Computed values

Q: What does r2SCAN on HSE06 geometries give for Mg replacing Al paired with Si replacing Al in sapphire (aluminium oxide) (q = +1, S = 1/2, approximately C1 symmetry)?
A: The total aluminum spin population is -0.02 electrons, the total magnesium spin population is 0.00 electrons, the total oxygen spin population is 1.02 electrons and the total silicon spin population is 0.00 electrons.

Q: What does r2SCAN on HSE06 geometries give for O replacing N paired with Si replacing Al in aluminum nitride (AlN) (charge state +1, total spin 1/2, point group approx. Cs) (remark: this charge is never the stable one)?
A: The total aluminum spin population is 0.08 electrons, the total nitrogen spin population is 0.25 electrons, the total oxygen spin population is 0.16 electrons and the total silicon spin population is 0.51 electrons.